When BeMg3Te2S2 (Cm) is calculated with WC (remark: doubtful: it includes the strain energy of another functional's geometry), the alloy formation enthalpy from the Cm parent compounds BeMg₃Te₄ and BeMg₃S₄ is 60.09 meV atom⁻¹.